{"compound": "ordered Ge0.4375Si0.5625", "space_group": "Pm", "method": "r²SCAN shifted to the HSE06 gap", "n∞": 3.50, "electronic dielectric constant": 12.3, "n at 589 nm": 4.11, "long-wavelength refractive-index anisotropy": 0.018, "birefringence Δn at 589 nm": 0.046, "direct absorption onset at α = 1 μm⁻¹ [eV]": 2.42}
{"compound": "Ir2Pt3", "space_group": "R-3m", "method": "DFT (r2SCAN)", "calculated band gap with SOC [eV]": 0.00}
{"compound": "GaCr4N3", "space_group": "Cmcm", "method": "hybrid DFT (HSE06)", "calculated energy gap [eV]": 0.00}
{"compound": "LuCo2CmO6", "space_group": "Pmc21", "method": "r²SCAN+U", "mean Bader charge on lutetium atoms [e]": 2.23, "mean Bader charge on cobalt atoms [e]": 1.53, "Bader partial charge averaged over Cm sites [e]": 2.12, "mean Bader charge on oxygen atoms [e]": -1.23}
{"compound": "scheelite-type thulium orthovanadate", "method": "DFT (r2SCAN)", "ΔEf [eV atom⁻¹]": -3.31}
{"compound": "Hf2NbGe6", "space_group": "C222", "method": "DFT (r2SCAN)", "density of states at the Fermi level [per eV per atom]": 0.27}
{"compound": "Zr6AuC4", "space_group": "Cmcm", "method": "DFT (r2SCAN)", "reflectance at 450 nm [%]": 41, "reflectance at 550 nm [%]": 42, "reflectance at 633 nm [%]": 43, "reflectance at 650 nm [%]": 42}
{"compound": "ZnGa2Bi2", "space_group": "P4/mbm", "method": "DFT (r2SCAN)", "reflectance at 450 nm [%]": 82, "reflectance at 550 nm [%]": 85, "reflectance at 633 nm [%]": 86, "reflectance at 650 nm [%]": 86}